aqueous reaction Si(CH3)2(OSiH3)(C(CH3)3) + HF → SiF(CH3)2(C(CH3)3) + SiH3(OH), in pure water, 1 M undissociated molecules, continuum solvation only; ωB97M-V/C-PCM//B3LYP-D4 (remark: checked against only a few measurements); G(products) − G(reactants) at 25 °C: -33.5 kJ mol⁻¹
the aqueous reaction HCl + Sc(OH)2(NHScF(OH)(H2O))(H2O) → Sc(OH)2(NH2)(H2O) + ScFCl(OH)(H2O), undissociated molecules at 1 mol/L in pure water, no explicit solvent; ωB97M-V/C-PCM//B3LYP-D4 (remark: checked against only a few measurements); G(products) − G(reactants) at 25 °C: -107.0 kJ mol⁻¹
formation of Si(OH)4 and SnF3Cl from HCl and SnF3(OSi(OH)3) in an aqueous medium, in pure water, 1 M undissociated molecules, continuum solvation only; ωB97M-V/C-PCM//B3LYP-D4 (remark: checked against only a few measurements); G(products) − G(reactants) at 25 °C: -47.6 kJ mol⁻¹
formation of SiF(OH)3 and SiH(GeH3)3 from HF and Si(OH)3(Si(GeH3)3) in an aqueous medium, in pure water, 1 M undissociated molecules, continuum solvation only; LC-ωPBE-D3(BJ)/SMD//B3LYP-D4 (remark: checked against only a few measurements; the continuum hydrates HF too weakly); G(products) − G(reactants) at 25 °C: -131.8 kJ mol⁻¹